DFT results

Mg2CdS2Se (Cmc21), Sb substituting for Mg, 1 in 12 / DFT (PBEsol) / energy of substitution 3.99 eV
silicon carbide (P3m1), rhenium-on-silicon substitution (site 1 of 5), 1 in 20 / DFT (PBEsol) / energy of substitution 4.84 eV
HfTi5N6 (P4/mmm), C substituting for N (site 3 of 4), 1 in 24 / r²SCAN+rVV10 (remark: doubtful) / energy of substitution 1.63 eV
Ga5Al2Sb7 (Cm), Sn substituting for Ga (site 5 of 5), 1 in 15 / DFT-LDA (remark: doubtful: it includes the strain energy of another functional's geometry) / energy of substitution 0.81 eV
lanthanum iron iridium silicide (LaFeIrSi2) (I-4m2), calcium-on-lanthanum substitution, 1 in 5 / HSE06 hybrid DFT (remark: doubtful: it includes the strain energy of another functional's geometry) / energy of substitution 1.05 eV
intermetallic V2Ru3Zn (P4/mmm), gold-on-ruthenium substitution (next to 6 Ru and 8 V), 1 in 12 / PET-OMat-S (machine-learned potential) / energy of substitution 1.29 eV
intermetallic UV2 (Fd-3m), lutetium-on-uranium substitution, 1 in 8 / r²SCAN+rVV10 / energy of substitution 0.60 eV
barium iridium germanide (Ba3Ir4Ge4) (I-42m), cobalt-on-iridium substitution, 1 in 12 / r2SCAN meta-GGA / energy of substitution 1.07 eV